Calculations on neutral C in an interstitial position in Y₆AlSb₂ (space group P-62m, hexagonal) (27-atom simulation cell) with r2SCAN yield a greatest distance moved by any host atom of 0.629 Å.

Calculations on a neutral Na self-interstitial in NaAgCl₆ (space group P-1, triclinic) (32-atom simulation cell) with rVV10 yield a greatest distance moved by any host atom of 0.142 Å.